Nb3TeI7 (space group P3m1, #156), two-dimensional crystal, thickness 1 layer / TM / computed bandgap energy: 0.66 eV
CdPdLa (space group P-62m, #189), (10-10) facet, d_slab = 19.8 Å / r²SCAN+D3(BJ)-ATM+SOC / computed bandgap energy: 0.00 eV
Al3AgNiPt (space group P3m1, #156), (11-20) facet, d_slab = 4.3 Å / HSE06 hybrid DFT / computed bandgap energy: 0.00 eV
IrCoCuAl, (110) film, about 8 Å thick / SCAN+rVV10 / computed bandgap energy: 0.00 eV
strontium metatantalate (SrTa2O6), (010)-oriented film, ca. 8 Å thick, in the ordered crystal's own setting / sX-LDA / computed bandgap energy: 4.96 eV
Ag4Cu3 (space group C2/m), (001) surface, 22.6 Å film / HISS / computed bandgap energy: 0.00 eV
TiBrCl (space group Cm, #8) / DD-r²SCANH / computed bandgap energy: 1.22 eV
SnAgMg (space group F-43m, #216), (110) facet, d_slab = 13.7 Å / DFT (PBEsol) / computed bandgap energy: 0.00 eV
FrRuF6 (space group R-3m), (11-20) surface, 12.2 Å film / HSE06 hybrid DFT / computed bandgap energy: 3.59 eV
LiCrSe2 (space group R-3m), (11-20) surface, 7.3 Å film / HISS / computed bandgap energy: 1.19 eV
AsSeCl (space group P6_3mc, #186), two-dimensional crystal, 3L / mTASK / computed bandgap energy: 0.00 eV
IrSbAs (space group P2_1/c, #14), (001) facet, d_slab = 5.9 Å / r2SCAN meta-GGA / computed bandgap energy: 0.00 eV; vs experiment: bulk IrSbAs (phase not stated): band gap 0.4 eV (ceramic, approximate thermal gap, sintered sample, data up to 800 K, resistivity versus temperature)
CrRb3H6 (space group Fm-3m, #225), (110) facet, d_slab = 12.3 Å / HISS / computed bandgap energy: 4.07 eV
RbCO2 (space group Pbam, #55) / DFT (PBEsol) / computed bandgap energy: 2.90 eV
Cu4Au5, (001)-oriented film, approximately 7 Å thick / HSE06 hybrid DFT / computed bandgap energy: 0.00 eV
Zn2CdSeTe2 (space group I-4m2, #119), (100) facet, d_slab = 8.6 Å / HSE06 hybrid DFT / computed bandgap energy: 2.17 eV
Mn3N, (11-20)-oriented film, thickness ~8 Å, Re replacing the outermost Mn atoms / HISS / computed bandgap energy: 0.00 eV
Ni3RuCu3Mo (space group Pmm2, #25) / DFT (PBEsol) / computed bandgap energy: 0.00 eV
Rb2TaF2Br4 (space group C2/m), (110) surface, 17.8 Å film / HSE06 hybrid DFT / computed bandgap energy: 0.00 eV
Ba4SbI5 (space group C2/m, #12), (100) facet, d_slab = 10.1 Å / HSE12 / computed bandgap energy: 2.34 eV
TeSO4 (space group Ima2, #46) / HSE06 hybrid DFT / computed bandgap energy: 4.45 eV
ordered Hf0.75Ti0.25SSe (space group Pm, #6), two-dimensional crystal, 2L / HSE06+D3 / computed bandgap energy: 1.02 eV
WSrBa2O6 (space group C2/m, #12), (010) facet, d_slab = 12.0 Å / HSE06 hybrid DFT / computed bandgap energy: 3.88 eV
RhBa3C3N3 (space group P6_3/m, #176) / vdW-DF-cx / computed bandgap energy: 0.64 eV
Ni3Pt4Co2 (space group C2/m, #12) / HSE06 hybrid DFT / computed bandgap energy: 0.00 eV
AgBSe2 (space group I-42d), (110) surface, 6.0 Å film / r²SCAN+D3(BJ)-ATM / computed bandgap energy: 1.96 eV
PdSmP (space group P6_3/mmc, #194) / HSE06 hybrid DFT / computed bandgap energy: 0.00 eV
ordered FeTe0.25Se0.75S (space group Cm, #8) / r2SCAN meta-GGA / computed bandgap energy: 0.38 eV
Pd2PtY3Mg3 (space group P-62m, #189), (10-10) facet, d_slab = 6.3 Å / HSE06 hybrid DFT / computed bandgap energy: 0.00 eV
CaLa5Au6 (space group Immm), (100) surface, 7.9 Å film / optB88-vdW / computed bandgap energy: 0.00 eV
FeCo4Ni (space group P3m1), (11-20) surface, 7.4 Å film / DFT (PBEsol) / computed bandgap energy: 0.00 eV
AlGa2Mn3 (space group Cmmm, #65), (100) facet, d_slab = 7.6 Å / HSE06 hybrid DFT / computed bandgap energy: 0.00 eV